When Se incorporated on the Sb sublattice (next to 1 Ga and 3 In) in Ga2InAsSb2 (P3m1, no. 156) (1 of 8 replaced) is calculated with PET-OMat-S (machine-learned potential), the substitution energy is -0.92 eV.

When the Ca3N2 (001) surface (C2/m, no. 12) (film 15.1 angstroms in thickness) is calculated with r2SCAN meta-GGA, the work function is 2.50 eV.

When an isolated sheet of TaS2H (R3m, no. 160) (layer count 2) is calculated with r2SCAN+D3(BJ), the cleavage energy is 0.43 J/m².

When a neutral Ru monovacancy in Ru2YGeP (I4mm, no. 107) (supercell of 25 atoms) is calculated with HSE06 hybrid DFT, the density of states within about 0.4 eV of the Fermi level is 0.321 states/eV per atom.

When the Nb2CSb (11-20) surface (R-3m, no. 166) (film 11.4 angstroms in thickness) is calculated with r2SCAN+SOC, the work function is 4.02 eV.

When a neutral Sr vacancy (site 2 of 3) in Sr9CaSi6 (C2/m) (32-atom cell) is calculated with HSE12s, the density of states within about 0.4 eV of the Fermi level is 0.496 states/eV per atom.

We ran r2SCAN meta-GGA on Cd incorporated on the In sublattice (6-fold site) in Bi3In3S8 (R-3m, no. 166) (1 of 6 replaced) and found that its lattice constant a is 8.044 Å, its lattice constant c is 19.95 Å, its mean distance from the doped site to its 6 nearest neighbours is 2.767 Å and its change in volume per atom is -0.854 %.

Experimentally, Bi2S3 (phase not stated) has a band gap of 1.3 eV (direct, approximate). When Bi2S3 (P-1, no. 2) is calculated with RS-DDH, the calculated widest gap near the Fermi level is 1.134 eV and the calculated gap between filled and empty levels is 1.134 eV.

When the D019 SnTi3 (0001) surface (P63/mmc, no. 194) (film 9.4 angstroms in thickness) is calculated with r2SCAN meta-GGA, the density of states within about 0.2 eV of the Fermi level is 1.367 states/eV per atom.

When Na substituting for Mo in Mo2GaC MAX phase (P63/mmc) (1 in 16) is calculated with HSE06 hybrid DFT, the density of states within about 0.4 eV of the Fermi level is 0.393 states/eV per atom.

We ran mBEEF on the (11-20) surface of Y2AsSb (P63/mmc) (10.4 Å film) and found that its density of states within about 0.2 eV of the Fermi level is 0.161 states/eV per atom.

When Ga incorporated on the Pb sublattice in beta-PbO2 (P42/mnm, no. 136) (1 of 8 replaced) is calculated with MS2 (remark: doubtful: it includes the strain energy of another functional's geometry), the substitution energy is -0.33 eV.

We ran HSE06 hybrid DFT on a neutral O monovacancy in H2Cu3O2F4 (P21/c, no. 14) (44-atom cell, μi = μi(pure element)) (remark: not the ground state; doubtful: it includes the strain energy of another functional's geometry) and found that its defect formation energy is 4.68 eV.

We ran optB86b-vdW on Nb2W2S3Se5 (Pm) and found that its density of states within about 0.4 eV of the Fermi level is 0.441 states/eV per atom.

We ran DFT (PBEsol) on AlScYLaO6 (R3, no. 146) and found that its transverse speed of sound in a polycrystal is 3.638 km/s and its elastic Debye temperature is 524.6 K.

When AlCsSe2 (C2/c, no. 15) is calculated with r2SCAN meta-GGA, the mean electron mass is 0.29 electron masses.

We ran DFT (PBEsol) on HfZrZn2Ga4 (I4/mmm) and found that its density of states within about 0.4 eV of the Fermi level is 0.262 states/eV per atom, its shear modulus (Hill average) is 73.87 GPa, its Young's modulus (Hill average) is 183.1 GPa, its highest zone-centre vibration of the computed cell is 260.8 cm⁻¹, its energy of mixing from ZrZnGa2 and HfZnGa2 in the P4/mmm structure is 0.020 meV/atom and its Poisson's ratio (Hill average) is 0.239.

We ran DFT (PBEsol) on Rb substituting for Ba (14-fold site) in Ba5SnGe2 (Fmmm) (1 in 20) and found that its substitution energy is 0.79 eV.

When PdRb2H4 (I4/mmm, no. 139) is calculated with RPA@r2SCAN, the energy of formation is -0.30 eV per atom.

When Zr substituting for Ta (site 2 of 3) in TiTa3Mo4 (P4/mmm) (1 in 12) is calculated with HSE06 hybrid DFT, the substitution energy is 0.97 eV.

When Pt4Ta3HfSi4 (Pm, no. 6) is calculated with PET-OMAD-S (machine-learned potential), the bulk modulus is 210 GPa.

When N incorporated on the O sublattice in a sheet of CdPb2O2I2 (1 of 10 replaced) is calculated with DFT (PBEsol), the ionization potential is 5.53 eV.

When the (11-20) surface of Al2B2P3As (P3m1) (8.8 Å film) is calculated with r2SCAN meta-GGA, the ionization potential is 5.25 eV.

We ran r2SCAN meta-GGA on the (11-20) surface of Ru2RhCo3 (P3m1) (3.9 Å film) and found that its density of states within about 0.2 eV of the Fermi level is 0.945 states/eV per atom, its spin polarisation near the Fermi level is -30.38 % and its largest spin moment on one atom is 2.197 μB.

When an isolated sheet of Ge2PtS2Te2 (C2/m, no. 12) (layer count 2) is calculated with r2SCAN meta-GGA, the ionization potential is 5.85 eV.

When the Sn2Se3 (010) surface (Pnma, no. 62) (film 4.0 angstroms in thickness) is calculated with DFT-LDA, the electron affinity is 3.94 eV.

When Si incorporated on the Cu sublattice (site 1 of 2) in enargite-type Cu3SbS4 (1 of 12 replaced) is calculated with r2SCAN meta-GGA, the substitution energy is -0.07 eV.

When I incorporated on the Br sublattice in a sheet of At2Br (1 of 12 replaced) is calculated with DFT (PBEsol) (remark: doubtful), the electron affinity is 4.70 eV.

We ran PET-OMat-S (machine-learned potential) on Ni4AgAl5 (P4/mmm) and found that its energy of formation is -0.53 eV per atom.

We ran r2SCAN meta-GGA on ZnNiY2O6 (R-3, no. 148) and found that its calculated smallest direct gap is 1.850 eV.

When LaPt2Ge (Cmcm) is calculated with PET-OMat-S (machine-learned potential), the lowest optical phonon at the zone centre (negative if imaginary) is 52.77 cm⁻¹.

We ran r2SCAN+SOC on the (100) surface of BaZnAl3 (I-4m2) (6.7 Å film) and found that its calculated band gap is 0.00 eV.